Computed values

formula, symmetry, system, theory, remark, result, expt.
O3PbSn, "Pm-3m, no. 221", at 5 GPa, DFT-LDA, doubtful, hole mass (harmonic mean over directions) 1.366 m_e, -
Sr2HfTiO6, I4/m, -, GGA-PBE, doubtful, hole mass (harmonic mean over directions) 1.783 m_e, -
ordered Ge0.25Sn0.75O, "Cm, no. 8", -, rev-vdW-DF2, -, hole mass (harmonic mean over directions) 0.949 m_e, -
BiBr, "C2/m, no. 12", on the lattice of BiI, r2SCAN+D4, -, hole mass (harmonic mean over directions) 0.813 m_e, -
In5N8Y3, "Cmm2, no. 35", +1.2% biaxial strain in the (001) plane, GGA-PBE, doubtful, hole mass (harmonic mean over directions) 0.538 m_e, -
GaP, "R-3m, no. 166", -, DFT-LDA, -, hole mass (harmonic mean over directions) 0.220 m_e, GaP (F-43m): hole mass 0.67 m_e (300 K)
In2GaAlN4, Cm, "+1.5% uniaxial strain along [100], other dimensions held", GGA-PBEsol, -, "hole mass (harmonic mean over directions) 0.197 m_e; energy relative to the unstrained cell 2.636 meV/atom; uniaxial stress, positive in tension 4.748 GPa", -
ZrO2, Pca21, "+1% biaxial strain in the (001) plane, other dimensions held", DFT-LDA, -, hole mass (harmonic mean over directions) 1.905 m_e, -